Within LAK on r2SCAN geometries, an O atom (bonded to 1 In, 1 Ga and 1 Zn; 3.73 Å from the defect) at interstitial H (charge +1; as a hydroxyl; nearest metals Ga at 2.2 Å, Zn at 2.3 Å, Zn at 2.4 Å, In at 3.1 Å and Ga at 3.1 Å) in InGaZnO₄ (amorphous, low density, 4.75 g/cm³) (remark: such values missed their lab check; a learned potential made the glass; includes a lasting rearrangement of the glass) is found to have a ¹⁷O C_Q of 5.39 MHz.